{"formula": "Cs₂Cd₂SPo₂", "sg": "C2/m", "case": "(010) face, 4.7 Å film", "xc": "GGA-PBEsol", "surface energy [J/m^2]": 0.28}
{"formula": "ZrSi2-type HfGe₂", "case": "(110) face, 11.0 Å film", "xc": "MACE-MPA-0 (machine-learned potential)", "surface energy [J/m^2]": 1.57}
{"formula": "MgHfO₃", "sg": "R3̄", "case": "(101̄1) face, 8.7 Å film", "xc": "r²SCAN", "surface energy [J/m^2]": 1.67}
{"formula": "BeHgZn₂S₄", "sg": "R3m", "case": "(112̄0) face, 5.6 Å film", "xc": "HSE", "surface energy [J/m^2]": 0.33}
{"formula": "Al₆PAs₅", "sg": "C2", "case": "(100) face, 17.9 Å film", "xc": "HISS", "remark": "doubtful: it includes the strain energy of another functional's geometry", "surface energy [J/m^2]": 0.90}
{"formula": "ordered Ba₁.₅Sr₁.₅Mg", "sg": "Immm", "case": "(010) face, 8.9 Å film", "xc": "r2SCAN+SOC", "remark": "doubtful: it includes the strain energy of another functional's geometry", "surface energy [J/m^2]": 0.39}
{"formula": "Ti₃Sb", "sg": "I4/mcm", "case": "(101) face, 9.3 Å film", "xc": "DFT-LDA", "remark": "doubtful: it includes the strain energy of another functional's geometry", "surface energy [J/m^2]": 1.76}
{"formula": "TaB₂", "sg": "I4₁/amd", "case": "(100) face, 9.5 Å film", "xc": "GGA-PBEsol", "surface energy [J/m^2]": 2.83}
{"formula": "BaMgAu₂", "sg": "R3̄m", "case": "(101̄0) face, 8.1 Å film", "xc": "MACE-MPA-0 (machine-learned potential)", "surface energy [J/m^2]": 0.62}
{"formula": "Sc2SbTe", "sg": "P4/mmm", "case": "(110) surface, 14.5 Å film", "xc": "r2SCAN+SOC", "remark": "doubtful: it includes the strain energy of another functional's geometry", "surface energy [J/m^2]": 0.46}
{"formula": "Ti₆MnP₂", "sg": "P6̄2m", "case": "(101̄0) face, 11.7 Å film", "xc": "PET-OMat-S (machine-learned potential)", "surface energy [J/m^2]": 1.65}
{"formula": "Sc2ZrIn", "sg": "I-4m2", "case": "(100) surface, 6.5 Å film", "xc": "DFT-LDA", "remark": "doubtful: it includes the strain energy of another functional's geometry", "surface energy [J/m^2]": 1.63}
{"formula": "ZrMn₂B₂", "sg": "I4/mmm", "case": "(100) face, 11.8 Å film", "xc": "SevenNet-0 (machine-learned potential)", "surface energy [J/m^2]": 2.73}
{"formula": "monoclinic RhBi₂", "case": "(010) face, 10.2 Å film", "xc": "HSE", "remark": "doubtful: it includes the strain energy of another functional's geometry", "surface energy [J/m^2]": 0.80}
{"formula": "Ba₂PtAuAl₄", "sg": "Amm2", "case": "(010) face, 8.5 Å film", "xc": "r²SCAN", "surface energy [J/m^2]": 1.07}
{"formula": "Ba₃Al₂Ge₂", "sg": "Immm", "case": "(100) face, 8.6 Å film", "xc": "r²SCAN", "surface energy [J/m^2]": 0.76}
{"formula": "MgGeSb₂", "sg": "P3m1", "case": "(112̄0) face, 4.4 Å film", "xc": "WC", "remark": "doubtful: it includes the strain energy of another functional's geometry", "surface energy [J/m^2]": 0.31}
{"formula": "Co₂PtCu₂", "sg": "Immm", "case": "(110) face, 8.4 Å film", "xc": "r²SCAN", "surface energy [J/m^2]": 1.59}
{"formula": "FrLi₂As", "sg": "Pmmn", "case": "(010) face, 14.1 Å film", "xc": "GGA-PBEsol", "surface energy [J/m^2]": 0.35}
{"formula": "FeCo₈", "sg": "I4/mmm", "case": "(100) face, 14.8 Å film", "xc": "MEAM (force field)", "surface energy [J/m^2]": 2.18}
{"formula": "Zr₃N₄", "sg": "R3̄m", "case": "(112̄0) face, 5.1 Å film", "xc": "HISS", "remark": "doubtful: it includes the strain energy of another functional's geometry", "surface energy [J/m^2]": 2.54}
{"formula": "HfTaW₂Si₂", "sg": "Fmm2", "case": "(110) face, 8.7 Å film", "xc": "r2SCAN+SOC", "remark": "doubtful: it includes the strain energy of another functional's geometry", "surface energy [J/m^2]": 2.46}
{"formula": "Y₃Cu₄Si₂", "sg": "C2/m", "case": "(001) face, 23.0 Å film", "xc": "r2SCAN+SOC", "remark": "doubtful: it includes the strain energy of another functional's geometry", "surface energy [J/m^2]": 1.29}
{"formula": "IrCu", "sg": "C2/m", "case": "(100) face, 17.1 Å film", "xc": "GGA-PBEsol", "surface energy [J/m^2]": 2.08}
{"formula": "Hf₅Rh₄Cu", "sg": "P4/mmm", "case": "(110) face, 9.2 Å film", "xc": "vdW-DF3-opt2", "remark": "doubtful: it includes the strain energy of another functional's geometry", "surface energy [J/m^2]": 1.85}
{"formula": "HfS2", "sg": "Fd-3m", "case": "(001) surface, 12.8 Å film", "xc": "PET-MAD-S 1.6 (machine-learned potential)", "surface energy [J/m^2]": 0.64}
{"formula": "TiCoAl4", "sg": "Amm2", "case": "(010) surface, 3.9 Å film", "xc": "HSE", "remark": "doubtful: it includes the strain energy of another functional's geometry", "surface energy [J/m^2]": 1.58}
{"formula": "Sr3Pd2Ge4", "sg": "C2/m", "case": "(001) surface, 17.5 Å film", "xc": "HSE", "remark": "doubtful: it includes the strain energy of another functional's geometry", "surface energy [J/m^2]": 0.81}
{"formula": "PdAg₂", "sg": "I4/mmm", "case": "(001) face, 17.8 Å film", "xc": "HSE", "remark": "doubtful: it includes the strain energy of another functional's geometry", "surface energy [J/m^2]": 0.82}
{"formula": "Al2NP", "sg": "Pmc21", "case": "(110) surface, 6.0 Å film", "xc": "PET-OMAD-S+D3(BJ) (machine-learned potential)", "surface energy [J/m^2]": 1.32}
{"formula": "CaPd₄Sn₂", "sg": "I4/mcm", "case": "(101) face, 5.8 Å film", "xc": "HSE", "remark": "doubtful: it includes the strain energy of another functional's geometry", "surface energy [J/m^2]": 1.06}
{"formula": "Sr₂ZnPBi", "sg": "P2₁/m", "case": "(010) face, 4.5 Å film", "xc": "r²SCAN", "surface energy [J/m^2]": 0.70}